ordinary Si-Si bond close to the interface of SiO2 with Si0.75Ge0.25(001) coherently strained to Si, 1.6 Å into the Si0.75Ge0.25 from interface 1, total charge 0, reaction: among the atoms of Si-Si + H2O, a step that breaks Si-Si and O-H and forms Si-O, Si-H and Si-O by r2SCAN+rVV10 + transition-state theory with a kT/h prefactor (remark: one path at one site in one model; a more direct path may be much lower; not checked against measurements) -> order of magnitude, log10(k/s⁻¹), of the forward rate with zero-point vibrational energy correction at 125 °C -14.8, order of magnitude, log10(k/s⁻¹), of the forward rate with zero-point vibrational energy correction at 400 °C -3.2, log10 of the reverse-reaction rate per second with zero-point vibrational energy correction, 125 °C -12.9, log10 of the reverse-reaction rate per second with zero-point vibrational energy correction, 400 °C -2.1
Hf_Zr at the 180° domain wall on (100) in polar orthorhombic Hf0.5Zr0.5O2 (space group Pca2_1), same tetragonal pattern in both domains, no polar-layer offset, cation species alternating by plane along [001], defect charge 0, site (0.5, 0, 0.5) of the nonpolar parent cell, wall area per defect 51 Å², wall moving by the shift-inside path (O stays within its cation tetrahedron) by r2SCAN on r2SCAN+rVV10 geometries (remark: not checked against measurements; depends on the cell's width) -> barrier to domain-wall motion in the defect-free reference, same wall area 0.292 eV
TiO2 (anatase, (101) surface, no adsorbates), ordered monolayer of the amine C18H39N (R-NH2 → RNH2*, R = octadecyl), packing density 5.17 molecules/nm², 2 per supercell by rev-vdW-DF2 -> number of gauche torsions along the tails, Ng 0 per cell, average number of bonds to the surface 1 per molecule, average distance from the adsorbate's N to the surface Ti atoms it is bonded to 2.33 angstrom
alpha-quartz SiO2 (space group P3221), Hg on Si's site, in its lowest form at each charge by HSEsol (remark: the supercell may bias an open shell's anisotropy; not checked against measurements) -> lowest eigenvalue of the elastic dipole tensor in charge state -1, with the Fermi level at the VBM (positive for lattice expansion) 1.3 eV, elastic dipole tensor, middle principal component, q = -1, EF at VBM, positive if the defect expands the lattice 2.3 eV, largest principal value of the elastic dipole tensor in charge state -1 with the Fermi level at the VBM (positive for lattice expansion) 9.4 eV
interstitial Mo in amorphous In2O3, EF − E_VBM = Eg/2 by HSE06 on r2SCAN geometries (remark: not checked against measurements; a learned potential made the glass; the cell was lower at charge +5, which isn't counted) -> stable charge state q 6 e
reaction CH2CCH* + O* → CHCCH* + OH* on the Mo(110) surface by harmonic transition-state theory on optB88-vdW//rev-vdW-DF2 (remark: the same calculation in rev-vdW-DF2 missed its lab check on barriers) -> log₁₀(k1/s⁻¹), forward step, per site with θ = 1 for each adsorbed reactant, T = 200 °C -3.2, log₁₀(k1/s⁻¹), forward step, per site with θ = 1 for each adsorbed reactant, T = 300 °C -0.4, log₁₀(k1/s⁻¹), forward step, per site with θ = 1 for each adsorbed reactant, T = 400 °C 1.6, lg(k_rev/s⁻¹) at 300 °C, site-normalised, unit coverages 7.0
4H-SiC(0001), with one H on each top Si atom, after replacing 9.2 H per nm² by F, removal of one surface atom as SiF(g), periodic surface cell, 0.98 nm² in area by rev-vdW-DF2//r2SCAN+rVV10 (remark: not checked against measurements; a rebuilt layer, which a real surface needn't reach; an upper bound; on the hexagonally stacked one of this polytype's two terraces) -> E_rem, lowest value among the sites found, any ligands sourced from the surface 9.26 eV
Si–N bond cleavage in Si(CH2SiH3)(OH)2-NHSiH3 (a cluster model of SiCN) by HF2⁻ in aqueous solution, 3 additional explicit H₂O, etchant at 1 mol L⁻¹, associative reaction path by PBE0-D3(BJ)/SMD//B3LYP-D4 (remark: this method missed its lab check) -> Gibbs free energy of the reactant complex relative to the separated reactants at 25 °C 13.5 kJ mol⁻¹, Gibbs free energy change at 25 °C from the separated reactants to transition state 1 (Si-F bond-forming step) 68.9 kJ mol⁻¹, Gibbs free energy of the intermediate (adduct) relative to the separated reactants at 25 °C 15.3 kJ mol⁻¹, Gibbs free energy of the product complex relative to the separated reactants at 25 °C -25.3 kJ mol⁻¹